Simulation summary

Calculations on Sc<sub>2</sub>Zr<sub>2</sub>FeRuCo<sub>2</sub> in I4mm ((001) in-plane biaxial strain of +1.2%) with PBEsol yield a mean density of states in a window of roughly ±0.2 eV centred on E<sub>F</sub> of 0.415 states/eV per atom, a strain energy per atom of 4.537 meV per atom and a half-trace of the in-plane stress tensor (compression negative) of 3.836 GPa. Calculations on Na<sub>2</sub>PtI<sub>6</sub> in R-3 (uniaxial [11-20] strain of +3%) with PET-OMat-S+D3(BJ) (machine-learned potential) yield a strain energy per atom of 1.726 meV per atom and a uniaxial stress (+ tensile, − compressive) of 0.565 GPa. With MS1, we obtain for BaCaBO<sub>3</sub>F in P-6 a V/N of 15 Å3/atom. Calculations on In<sub>4</sub>BSb<sub>5</sub> in Imm2 ((001) in-plane biaxial strain of +1%) with PET-OMAD-S (machine-learned potential) (remark: without LO-TO splitting) yield a maximum zone-center phonon frequency (no LO-TO splitting) of 515 cm⁻¹. Calculations on Mg<sub>3</sub>Mn<sub>3</sub>Se<sub>4</sub>Te<sub>2</sub> in P3m1 with PBEsol (remark: not the ground state) yield a V/N of 27 Å3/atom. Calculations on IrNi in Pm-3m with LDA (remark: without LO-TO splitting) yield a maximum zone-center phonon frequency (no LO-TO splitting) of 246 cm⁻¹. Calculations on La<sub>2</sub>InGa in P4/mmm with PBEsol+D3(BJ) (remark: doubtful: it includes the strain energy of another functional's geometry) yield a formation energy per atom of -0.5 eV atom⁻¹. With r2SCAN, we obtain for BeCd<sub>2</sub>Te<sub>3</sub> in Cc (remark: without LO-TO splitting) a maximum zone-center phonon frequency (no LO-TO splitting) of 424 cm⁻¹. Calculations on BeCd<sub>3</sub>Te<sub>4</sub> in Pmm2 with r2SCAN yield a formation energy per atom of -0.5 eV atom⁻¹. Calculations on Ba<sub>2</sub>HfS<sub>4</sub> in I4/mmm with PBE0 yield a calculated minimum direct energy gap of 2.357 eV. With HISS, we obtain for TaNiSi in F-43m a frequency of the lowest Γ-point optical mode (negative values denote imaginary frequencies) of 246.9 cm⁻¹. Calculations on CsNa<sub>2</sub>As in Fm-3m with RPA@r2SCAN yield a formation energy per atom of -0.4 eV atom⁻¹.